Calculated properties

ZnHf2Zr3Ta2O16 in P1, (1-10) surface by r²SCAN => surface energy 1.44 J/m2